r²SCAN+rVV10 run on SnCu2PS4F (#129) finished: theoretical energy band gap = 0.00 eV
DFT (r2SCAN) run on yttrium aluminum nitride (YAl3N4) (#36) finished: formation energy = -1.59 eV per atom